DFT results

Q: What does GGA-PBE give for a 2D form of W₂SeTe₃ (uniaxially strained in-plane by +3%, normal to a shortest lattice vector, remaining dimensions unchanged)?
A: The average nearest-neighbor distance is 2.653 Å, the geometric thickness (center to center of the outermost atoms) is 3.663 Å, the minimum first-shell coordination distance d_min of Se is 2.569 Å and the maximum first-shell Se–neighbour separation r_max is 2.573 Å.

Task: estimate the GGA-PBEsol result for B3 zinc oxide (strained +3.6% in shear between [001] and [110]).
Answer: average nearest-neighbor distance 1.970 Å, minimum first-shell coordination distance d_min of Zn 1.970 Å and maximum first-shell Zn–neighbour separation r_max 1.972 Å

Q: What does GGA-PBE give for PtFe intermetallic [Pm-3m, cubic] (in the CoFe lattice)?
A: The average nearest-neighbor distance is 2.462 Å and the average Pt-site bond length (8 nearest neighbors) is 2.462 Å.

Q: What does r2SCAN meta-GGA give for W₂IrPt intermetallic [Pmm2, orthorhombic] (uniaxially strained by +3% along [010], zero transverse strain)?
A: The average nearest-neighbor distance is 2.759 Å, the minimum first-shell coordination distance d_min of Ir is 2.759 Å and the maximum first-shell Ir–neighbour separation r_max is 2.845 Å.